Compound, Functional, Remark, ΔEf [CH4(g)/H2(g) reference] [eV]
cyclo[CH2CHCHCHCHCH] adsorbed on Rh(100), rev-vdW-DF2, this method missed its lab check, 3.75